a-InGaZnO₄, O atom (neighbours Zn at 1.94 Å (which has 4 O), Zn at 1.95 Å (4 O), Zn at 2.06 Å (5 O), In at 2.51 Å (6 O); 3.32 Å from the defect) at an O vacancy (charge 0; the missing O was bonded to 2 In and 2 Zn; nearest metals In at 1.7 Å, Zn at 1.8 Å, In at 2.4 Å, Ga at 3.0 Å and Zn at 3.5 Å)
functional: r2SCAN with half a core hole
remark: such values missed their lab check; a learned potential made the glass; includes a lasting rearrangement of the glass
O K-edge absorption onset shift relative to the same atom without the defect: -0.63 eV
O K-edge absorption centroid shift relative to the same atom without the defect: -0.51 eV